Computed values

Formula; System; Theory; Remark; Result
aqueous-phase rupture of the Si–N linkage in Si(CH3)(NH2)2-NHSiH3, a cluster mimicking SiCN, by a pair of HF molecules; associative route in 1 M pre-associated etchant with 3 extra explicit solvent waters; ωB97M-V/C-PCM//B3LYP-D4; this method missed its lab check; "Gibbs energy of the fourth intermediate relative to the separated reactants (adduct, 25 °C) -47.0 kJ/mol; Gibbs energy of the fifth transition state relative to the separated reactants (H transfer, 25 °C) -39.6 kJ/mol; Gibbs energy of the fifth intermediate relative to the separated reactants (adduct, 25 °C) -34.5 kJ/mol; Gibbs energy of the sixth transition state relative to the separated reactants (Si-N breaks, 25 °C) -35.7 kJ/mol; Gibbs energy of the product complex relative to the separated reactants (25 °C) -99.6 kJ/mol"
reaction SiF3-OHf(OH)3 + H2O assisted by H3PO4 (aqueous Si–O cleavage, Hf silicate cluster model); 1 M etchant, 3 more waters treated explicitly, associative channel; r2SCAN-D4/SMD//B3LYP-D4; "this method missed its lab check; includes the metal's uptake of water; the metal may hold too few waters; forms with a further bridge, which can be much lower, were left out"; "Gibbs energy of the fourth intermediate relative to the separated reactants (adduct, 25 °C) -24.9 kJ/mol; Gibbs energy of the fifth transition state relative to the separated reactants (Si-O breaks, 25 °C) -18.3 kJ/mol; Gibbs energy of the product complex relative to the separated reactants (25 °C) -53.6 kJ/mol"
breaking of the Si-N bond by OH⁻(aq) in SiN_x modeled as the cluster Si(NH2)2(OH)-NHSiH3; 1 M etchant, 4 more waters treated explicitly, associative channel; PBE0-D3(BJ)/SMD//B3LYP-D4; this method missed its lab check; "Gibbs energy of the fourth intermediate relative to the separated reactants (adduct, 25 °C) 25.4 kJ/mol; Gibbs energy of the fifth intermediate relative to the separated reactants (adduct, 25 °C) 30.6 kJ/mol; Gibbs energy of the sixth transition state relative to the separated reactants (Si-N breaks, 25 °C) 31.9 kJ/mol; Gibbs energy of the product complex relative to the separated reactants (25 °C) -29.9 kJ/mol"
H3O⁺-promoted hydrolysis of the Si–N bond of the Si3N4 model cluster Si(NH2)2(OH)-NHSiH3 in water; 1 M etchant, 6 more waters treated explicitly, associative channel; LC-ωPBE-D3(BJ)/SMD//B3LYP-D4; this method missed its lab check; "Gibbs energy of the fourth intermediate relative to the separated reactants (adduct, 25 °C) -28.4 kJ/mol; Gibbs energy of the fifth transition state relative to the separated reactants (H transfer, 25 °C) -13.3 kJ/mol; Gibbs energy of the fifth intermediate relative to the separated reactants (adduct, 25 °C) -28.9 kJ/mol; Gibbs energy of the sixth transition state relative to the separated reactants (Si-N breaks, 25 °C) -12.4 kJ/mol; Gibbs energy of the product complex relative to the separated reactants (25 °C) -107.1 kJ/mol"